DFT results

Within r2SCAN, ZrC₇ (P4̄3m) is found to have a magnetic moment of 0.00 μB/atom.

Within HSE06, SnAl₈Ba₃Te₁₆ (C2) is found to have a calculated band gap with spin-orbit coupling of 2.06 eV.

Within r2SCAN, V2Fe6Co (I4/mmm) is found to have a bulk modulus of 166 GPa.

The (100) surface of Ac2InGe2 (P4/mbm) was studied in PBEsol, where its work function equals 3.67 eV.

Within phonons alone in r2SCAN, at 300 K, CuLa₃O (Pnma) (spin-orbit: if heavy) is found to have a phonon-limited resistivity at 300 K of 149.81 μΩ cm and a mean free path of electrons at 300 K of 2.3 nm.

Within r2SCAN+U, Ni₂S₃O₁₂ (R3̄) is found to have a free path beyond which half of the heat is carried at 300 K by the Boltzmann equation in r2SCAN+U of 29.2 nm and a share of the heat-carrying phonons' scattering that is by four-phonon collisions at 300 K by the Boltzmann equation in r2SCAN+U of 18.5 %.

Cu₄Ge₂HI₄Br (P3̄m1) was studied in HSEsol, where its magnetic moment equals 0.00 μB/atom.

Within r2SCAN, the (201) surface of CdZn3Sb8 (C2) is found to have a surface energy of 0.40 J/m2.